DFT results

| compound | symmetry | system | theory | remark | ¹¹⁵In isotropic hyperfine constant [MHz] | axial hyperfine parameter b for indium-115 (with A∥ = a + 2b) [MHz] |
|---|---|---|---|---|---|---|
| bixbyite In2O3 | Ia-3 | Mg on In's site next to Zr on In's site, charge +1, spin 1/2, on the In site with 6 O at a mean 2.18 Å and the In site with 6 O at a mean 2.19 Å, about C1 symmetry, nucleus: In with 6 O at 2.12 to 2.29 Å, 2.29 Å from the atom with the most spin | HSE06 hybrid DFT | the isotropic part lacks core polarization | -50.1 | -2.27 |